DFT results

Within MACE-MPA-0+D3(BJ) (machine-learned potential), Ba2CaNSb (P4/mmm) (remark: doubtful: the cell and its end members may not have kept one structure) is found to have a formation energy referenced to the Pm-3m phases of Ca3NSb and Ba3NSb of 79.92 meV/atom.